Simulation summary

| crystal | system | theory | remark | energy relative to the polar form [meV per 4-atom cell] |
|---|---|---|---|---|
| single-layer SnS with the SnS structure | nonpolar phase at the polar phase's lattice constants, under +1% biaxial strain | HSE06 on r2SCAN+rVV10 geometries | not checked against measurements | 142.08 |
| single-layer GeS with the SnS-type structure | nonpolar phase at the polar phase's lattice constants, under +1% biaxial strain | HSE06 on r2SCAN+rVV10 geometries | not checked against measurements | 868.07 |
| single-layer SnSe with the SnS-type structure | at -2% strain along the armchair axis with the other axis held, in a form with no polar shift, on the polar form's lattice | r²SCAN | not checked against measurements | 98.06 |
| single-layer GeSe with the SnS-type structure | nonpolar phase at the polar phase's lattice constants, under -4% biaxial strain | HSE06 on r2SCAN+rVV10 geometries | not checked against measurements | 334.78 |
| single-layer SnTe with the SnS-type structure | at +4% strain along the armchair axis with the other axis held, in a form with no polar shift, on the polar form's lattice | PBEsol | not checked against measurements | 9.24 |